DFT results

r2SCAN predicts that Ho3ReO7 in C2221 has a field gradient Vzz (Re) of -15.1 ×10²¹ V/m², a field gradient's asymmetry (Re) of 0.91, a quadrupole coupling size (Re) of 707 MHz and a highest NQR line (Re) of 190 MHz.
r2SCAN gives In3Sc2Y3 in Immm a permittivity at 633 nm (ε1) of 0.11 and a permittivity at 633 nm (ε2) of 22.
r2SCAN gives Ag2MgCa6 in Immm a states at the Fermi level of 0.89 per eV per atom.
HSE06 gives C18H14F4I2N4 in C2/m a calculated band gap of 3.66 eV.
r2SCAN predicts that Al2ZnSr2 in Immm has a volume of 27.0 Å³ per atom.
r2SCAN gives Sn2InZnBa in I-4m2 a formation energy of -0.40 eV per atom.
r2SCAN gives In3Cu2Ca3 in C2/m a unscreened plasma energy of free electrons of 4.70 eV, a least unscreened plasma energy over polarisations of 3.70 eV, a lowest plasmon of 11.31 eV, a plasmonic quality −ε1/ε2 at 633 nm of 0.62, a sunlight absorbed by an opaque piece of 34 % and a daylight through a 10 nm film of 34 %.
r2SCAN gives AlAu4Mg3Sr2 in P-4m2 an absorption of a small sphere in water (400 to 700 nm) of 23 μm²/μm³ and an absorption of a small sphere in water (700 to 1350 nm) of 3.9 μm²/μm³.
r2SCAN+U gives PrCrO3 in Pnma a mean Bader charge (Pr) of 2.21 e, a mean Bader charge (Cr) of 1.85 e and a mean Bader charge (O) of -1.35 e.
r2SCAN+rVV10 shifted to the HSE06 gap predicts that Tl2KAsBr6 in R-3 has an onset of direct absorption at 1 per μm of 3.86 eV, a calculated onset above band gap of 0.23 eV, an onset of direct absorption at 10 per μm of 3.87 eV, a direct absorption at 589 nm of 0.00 per μm and an efficiency of an ideal solar cell 0.5 μm thick by direct absorption of 0.1 %.
r2SCAN gives TlOsP2O8 in P-3 a mean Bader basin volume (Tl) of 31.7 Å³, a mean Bader basin volume (Os) of 10.4 Å³, a mean Bader basin volume (P) of 2.9 Å³ and a mean Bader basin volume (O) of 15.3 Å³.
r2SCAN predicts that PtCo5Sc6 in Cmmm has a volume of 15.9 Å³ per atom.